Computed values

r²SCAN + one-dimensional multiphonon theory with HSE06 coupling run on m-zirconium(IV) oxide, point defect Au_Zr, net magnetization 1 μB (q = -2), 0 μB (q = -3), metastable geometry for q = -2 (remark: it has rearranged away from the named sites; one vibration describes it poorly; other routes probably dominate; such values missed their lab check badly, and real capture can be far faster) finished: direct multiphonon capture cross-section at 300 K (electron capture at charge -2) = 8.8e-22 cm²